* baddeleyite-type HfO$_{2}$, complex formed by a vacancy on the oxygen sublattice and sulfur on the oxygen site, minimum-energy geometry along the jump path: r²SCAN (remark: a rival form or path lies close; not checked against measurements) relaxation volume in charge state 0 2.1 Å³
* clean (0001) surface of cobalt, O atom (bonded to C, and to Co of the surface; one of 3 alike) of intact adsorbed Mo(CO)6, coverage 1.19 × 10¹⁴ cm⁻²: RPBE ΔSCF on r2SCAN+rVV10 geometries (remark: its lab check passed, but had no case like this; at best metastable, as a reacted form is lower) oxygen 1s electron binding energy below the Fermi level after calibration against a single experimental peak 530.79 eV
* (111) face of bare gold, ordered monolayer of the carboxylic acid C5H10O2 (R-COOH → RCOO* + ½ H2, R = butyl), 1-molecule cell, 4.58 molecules/nm²: optB88-vdW on rev-vdW-DF2 geometries (remark: not checked against measurements; without the herringbone reconstruction) SAM formation energy per molecule vs the unfunctionalized surface and gas-phase precursor (negative if exothermic) -0.21 eV
* Ti(NH$_{3}$)Br$_{4}$(a) → Ti(NH$_{2}$)Br$_{4}$(a) + H(a) on TiN(100)-N/Ti: RPBE//rev-vdW-DF2 (remark: a much lower path may exist) transition-state energy relative to the adsorbed reactant 1.72 eV
* rutile TiO2 with 4 Ta for Ti and 1 Ti vacancy in 16 formula units, lowest arrangement found, stress-free, space group F222, the ideal rutile cell's axes a ≤ b, single domain at 0 K and fixed strain: LDA (remark: the same calculation in r2SCAN+rVV10 missed its lab check; the rutile cell can't hold a distortion that may lower it; functionals disagree on whether it's polar; undoped rutile TiO2 comes out much too soft) minimum eigenvalue of the total (electronic + ionic) dielectric tensor 107, middle eigenvalue of the static dielectric tensor 159, static dielectric constant ε$_{s}$ (largest principal component) 286
* amorphous phase of In-Ga-Zn-O with 3:1:2 cation stoichiometry, O atom (neighbours Zn at 2.01 Å (which has 4 O), In at 2.14 Å (5 O), In at 2.21 Å (6 O), In at 2.23 Å (5 O)), pristine structure from quench run 4, 1 eV line broadening, absolute energy scale set by the measured peak of ZnO: LAK with a full core hole on r2SCAN geometries (remark: not checked against measurements; a learned potential made the glass) peak absorption cross section at the oxygen K edge (1st peak out of 3) 0.87 Mb, O K-edge XAS peak cross-section (peak 2 of 3) 0.70 Mb, O K-edge NEXAFS cross section at the 3rd of 3 maxima 0.55 Mb
* amorphous phase of In-Ga-Zn-O with 10:1:1 cation stoichiometry, O atom (bonded to 4 In; 3.99 Å from the defect) at interstitial H (charge -1; as H on metal; nearest metals In at 1.9 Å, In at 2.3 Å, In at 2.9 Å, Ga at 3.1 Å and Ga at 3.4 Å): LAK on r2SCAN geometries (remark: such values missed their lab check; a learned potential made the glass; usually not the lowest form at this charge) ¹⁷O quadrupolar coupling constant C_Q 1.26 MHz
* amorphous In-Ga-Zn oxide (In:Ga:Zn = 5:1:3), Ga atom (bonded to 5 O; 2.71 Å from the defect) at interstitial H (charge -1; as a hydroxyl; nearest metals In at 2.4 Å, In at 2.6 Å, In at 2.6 Å, Ga at 2.7 Å and In at 3.0 Å): HSE06 on r2SCAN geometries (remark: such values missed their lab check; a learned potential made the glass; the structure isn't a minimum in HSE06; it may ionize in a larger cell; metals trap two of the electrons, and in HSE06 such forms are almost never as stable as charge +1) ⁷¹Ga quadrupole coupling constant (C_Q) -20.4 MHz